An interstitial P atom in ordered inverse spinel zinc orthostannate (P4122) was studied in r2SCAN meta-GGA, where its Bader charge of the P atom in charge state +5 equals 3.88 e, its Bader charge of the P atom in charge state +3 equals 2.45 e and its Bader charge of the P atom in charge state +1 equals 1.34 e.
P incorporated on the Te sublattice in BiSbTe3 (P2/m) (ordered alloy, 2n, first shell of 1 Sb plus 2 Bi averaging 3.04 Å) was studied in r2SCAN+rVV10, where its Bader charge of the P atom in charge state -1 equals -0.67 e.